Calculated properties

AuCa2Pd4Sn3 (P-4m2)
functional: r²SCAN
absorption cross section per particle volume (C_abs/V) for a small sphere immersed in water, 400 to 700 nm: 32 μm²/μm³
absorption cross section per particle volume (C_abs/V) for a small sphere immersed in water, 700 to 1350 nm: 4.3 μm²/μm³

Hf2MoSn (P4/mmm)
functional: r²SCAN
ε′(633 nm): 8.2
ε_2 at 633 nm: 24

TiV2Sn (P42/mmc)
functional: r²SCAN
EFG V_zz (Ti): 1.52 ×10²¹ V/m²
asymmetry parameter of the electric field gradient at Ti: 0.27
modulus of the titanium nuclear quadrupole coupling e²Qq/h: 9.08 MHz
position of the highest-frequency peak in the titanium NQR spectrum: 1.93 MHz
EFG V_zz (V): -2.23 ×10²¹ V/m²
asymmetry parameter of the electric field gradient at V: 0.35

ponomarevite (Cl10Cu4K4O)
functional: r2SCAN+U
maximum integrated spin magnetization within an atomic sphere: 0.63 μB
energy difference E_non-AM − E_AM between the most stable non-altermagnetic and altermagnetic orders: -0.1 meV per magnetic atom

BaCaMg10 (Pmmm)
functional: r²SCAN
hyperbolic window width: 0.00 eV
average interband contribution to Im(ε) in the 800–2500 nm range: 38

O7Os2Rb2Sr (I4/mmm)
functional: HSE
calculated band gap E_g: 1.99 eV

Sc4Pt2AgGa (R-3m)
functional: r²SCAN
interband contribution to ε_2 at 0.5 eV: 97
interband contribution to ε_2 at 0.75 eV: 41
interband contribution to ε_2 at 1 eV: 22
interband contribution to ε_2 at 1.25 eV: 12
interband contribution to ε_2 at 1.5 eV: 9.1
interband contribution to ε_2 at 2 eV: 6.3

Cs2S4SrZn2 (C2/m)
functional: r2SCAN with spin–orbit coupling
r2SCAN-calculated gap including spin-orbit effects: 2.92 eV

B4EuGa3O12 (C2)
functional: r²SCAN
net magnetic moment μ: 0.30 μB per atom

BaSrRh2In4 (Amm2)
functional: r²SCAN
hyperbolic window width: 0.00 eV
average interband contribution to Im(ε) in the 800–2500 nm range: 30

CEr2I2 (P-3m1)
functional: r2SCAN+rVV10
conduction-band density-of-states effective mass: 1.7 m_e
effective density of states in the conduction band at 300 K: 5.5e+19 per cm³
spacing of the two lowest CBs: 3.21 eV
m_h: 0.71 m_e
effective hole mass for density of states calculations: 1.4 m_e
effective valence band density of states (300 K): 4e+19 per cm³

LaMg6Sr (Amm2)
functional: r²SCAN
optical reflectivity R at 450 nm: 55 %
optical reflectivity R at 550 nm: 68 %
optical reflectivity R at 633 nm: 69 %
optical reflectivity R at 650 nm: 69 %

C10H13Cl3S2Se (P-1)
functional: HSE
calculated minimum direct band gap: 3.52 eV
calculated band gap in the presence of spin-orbit coupling: 3.45 eV

B4Fe4Sc (P42/n)
functional: r²SCAN
maximum integrated spin magnetization within an atomic sphere: 1.61 μB
energy difference E_non-AM − E_AM between the most stable non-altermagnetic and altermagnetic orders: -78 meV per magnetic atom

AgGa2Yb (Pnma)
functional: r²SCAN
EFG V_zz (Ag): 3.80 ×10²¹ V/m²
asymmetry parameter of the electric field gradient at Ag: 0.06

BaCa3Cs4F12 (Im-3m)
functional: r2SCAN shifted to the HSE06 gap
lowest photon energy with direct absorption coefficient α_dir ≥ 10 μm⁻¹: 9.78 eV
coefficient of direct absorption for 589 nm light: 0.00 per μm
photovoltaic efficiency limit of a 0.5 μm film from direct optical transitions: 0.0 %